First-principles data

Task: estimate the GW (G0W0 from PBE) result for B1 BaS (+2% (001) biaxial strain).
Answer: calculated lowest direct band-gap energy E_dir 3.676 eV
In experiments on unstrained BaS (NaCl structure, Fm-3m), the smallest direct gap is 3.94 eV (2 K, at X).

Q: What does DFT-PBEsol give for A15 V3Sb (remark: doubtful)?
A: The mean density of states in a window of roughly ±0.2 eV centred on E_F is 0.566 states/eV per atom.

Q: What does DFT-PBEsol give for TiMo (Pm-3m)?
A: The bulk modulus is 186 GPa.

Task: estimate the DFT-PBE result for AgCuSn (R3m).
Answer: cell volume per atom 19.0 Å³ per atom